Computed values

Re at the Σ3 (111)[1-10] symmetric tilt grain boundary of bcc W, areal solute density 1/0.70 nm⁻² by DFT-r2SCAN (remark: this method missed its lab check) => lowest segregation energy, referenced to a substitutional site in bulk W (negative values favour segregation) -0.73 eV
F at the coherent interface of W(001) with TiN(001), most stable interstitial site that displaces no host atom, one solute atom per 0.80 nm², matched at 1:1 surface cells, rotated by 0°, TiN strained by 5.9% and 5.9% by DFT-r2SCAN (remark: not checked against measurements; an idealized interface, with no sites tried inside the TiN; a lower, rearranged form isn't counted) => dopant or impurity segregation energy, bulk W substitutional site as zero (negative if trapped) -2.11 eV